Computed values

At the PBE level, a nanosheet of Ge4 Se1 Te3 shows an IP of 4.29 eV.
At the PBE level, Si substituting for P in Cs2TiPS (P2/m) (1 in 5) shows an a-axis length of 3.566 Å, a b lattice parameter of 11.83 Å, a lattice constant c of 3.746 Å, an average distance from the impurity site to the 4 nearest atoms of 2.657 Å and a per-atom volume change ΔV/V_0 of 0.558 %.
According to r2SCAN, Zn_i⁰ in S1 Se2 Te1 Zn4 (P-42m) (pure-element reservoirs, 32-atom supercell) (remark: doubtful: it includes the strain energy of another functional's geometry) has an E_f of 3.36 eV.
According to PBE, Ga_Hf⁰ in Ga1 Hf2 (I4/mcm) (24 atoms per supercell) has a mean outward NN displacement Δr around the defect of 0.023 Å and a maximum atomic displacement in the host lattice of 0.067 Å.
At the AM05 level, Fe1 Mn1 (P4/mmm) (remark: doubtful) shows a density of states within about 0.2 eV of the Fermi energy of 1.528 states/eV per atom and a mean Fermi velocity ⟨v_F⟩ of 3.203 10⁵ m/s.
According to rev-vdW-DF2, a nanosheet of H2 Ni1 O2 (P-3m1) (3L) has an E_vac − E_CBM of 1.74 eV.
At the r2SCAN level, H_i⁰ in alpha-cristobalite germanium(IV) oxide (germanium-rich, 24 atoms/cell) (remark: doubtful: it includes the strain energy of another functional's geometry) shows an E_f of 1.62 eV.
According to LDA, Al2Ga4P3As3 (Cm) (remark: doubtful: it includes the strain energy of another functional's geometry) has a mixing enthalpy with respect to P3m1 Ga2PAs and P3m1 Al2PAs of 2.686 meV atom⁻¹.
At the r2SCAN level, AlIn3N4 (P63mc) shows a mixing enthalpy with respect to P63mc InN and P63mc AlN of 26.12 meV atom⁻¹.
According to SevenNet-l3i5 (machine-learned potential), the (10-10) facet of wurtzite magnesium monoxide (slab thickness = 14.3 Å) has a γ_surf of 1.25 J m⁻². Measurements on MgO (Fm-3m) find a mean surface energy of 1.2 J/m² (approximate experimental value).
According to PBE, L10 MnGa (P4/mmm) has a net magnetization of 1.21 μB per atom.
At the PET-OMat-S (machine-learned potential) level, N_C (next to 6 Ti) in C4 Nb1 Ti3 (R-3m) (1 of 16 replaced) shows a substitution energy of -2.02 eV.